{"compound": "Rh2Si", "space_group": "#62", "method": "DFT (r2SCAN)", "r.m.s. velocity on the Fermi surface [10⁵ m/s]": 2.52, "plasma frequency along the a axis [eV]": 2.96, "Drude plasma frequency for E ∥ b [eV]": 2.87, "c-axis plasma frequency [eV]": 3.45}
{"compound": "ScTe", "space_group": "Fm-3m", "method": "DFT (r2SCAN)", "r.m.s. velocity on the Fermi surface [10⁵ m/s]": 5.84, "plasma frequency along the a axis [eV]": 5.11, "Drude plasma frequency for E ∥ b [eV]": 5.11, "c-axis plasma frequency [eV]": 5.11}
{"compound": "Pd3Se2", "space_group": "#155", "method": "DFT (r2SCAN)", "r.m.s. velocity on the Fermi surface [10⁵ m/s]": 4.77, "plasma frequency along the a axis [eV]": 3.39, "Drude plasma frequency for E ∥ b [eV]": 3.39, "c-axis plasma frequency [eV]": 3.49}
{"compound": "Ca2GaGe", "space_group": "Amm2", "method": "DFT (r2SCAN)", "r.m.s. velocity on the Fermi surface [10⁵ m/s]": 5.07, "plasma frequency along the a axis [eV]": 1.71, "Drude plasma frequency for E ∥ b [eV]": 3.99, "c-axis plasma frequency [eV]": 1.27}
{"compound": "TiNb3C4", "space_group": "Cmmm", "method": "DFT (r2SCAN)", "r.m.s. velocity on the Fermi surface [10⁵ m/s]": 7.06, "plasma frequency along the a axis [eV]": 6.21, "Drude plasma frequency for E ∥ b [eV]": 6.35, "c-axis plasma frequency [eV]": 6.32}
{"compound": "Ba3Pb2BiO9", "space_group": "#2", "method": "DFT (r2SCAN)", "r.m.s. velocity on the Fermi surface [10⁵ m/s]": 8.69, "plasma frequency along the a axis [eV]": 2.88, "Drude plasma frequency for E ∥ b [eV]": 3.01, "c-axis plasma frequency [eV]": 2.69}
{"compound": "wilkmanite (trinickel tetraselenide)", "space_group": "#12", "method": "DFT (r2SCAN)", "r.m.s. velocity on the Fermi surface [10⁵ m/s]": 4.18, "plasma frequency along the a axis [eV]": 3.48, "Drude plasma frequency for E ∥ b [eV]": 3.18, "c-axis plasma frequency [eV]": 3.23}
{"compound": "AlGe", "space_group": "#194", "method": "DFT (r2SCAN)", "r.m.s. velocity on the Fermi surface [10⁵ m/s]": 10.62, "plasma frequency along the a axis [eV]": 4.11, "Drude plasma frequency for E ∥ b [eV]": 4.11, "c-axis plasma frequency [eV]": 10.44}